First-principles data

At the TASK level, the Si_Al substitutional at a three-N-backed Al dangling-bond site near a Si3N4/polar-face Al0.25Ga0.75N interface (0.7 Å into the Al0.25Ga0.75N from interface 1, the metal face, (0001), of Al0.25Ga0.75N against Si3N4) (remark: one site in one model; one charge is only metastable; the carrier is trapped on other atoms nearby; the same calculation in HSE06 missed its lab check) shows a defect transition level (0/-1) above EV of Al0.25Ga0.75N of 4.17 eV and a defect transition level (-1/-2) above EV of Al0.25Ga0.75N of 4.34 eV.
At the TASK level, interstitial hydrogen near the interfaces of SiO2 with the two polar faces of Al0.25Ga0.75N (1.5 Å into the amorphous SiO2 from interface 1, the metal face, (0001), of Al0.25Ga0.75N against SiO2, bonded to 1 N at charge +1, bonded to 1 Al at charge -1) (remark: one site in one model; a metastable level in HSE06; the H stays a proton, with its electrons on the stack's own atoms; its depth differs with its charge; the same calculation in HSE06 missed its lab check) shows a defect transition level (+1/0) above EV of Al0.25Ga0.75N of 2.97 eV.